Simulation summary

Q: What does DFT (r2SCAN) give for orthorhombic ordered Cd₀.₂Zn₀.₈S in Cmc2₁, no. 36?
A: The electronic permittivity by r2SCAN is 5.40.
Experimentally, Cd0.2Zn0.8S (alloy) has an electronic permittivity of 5.1 (infrared reflection).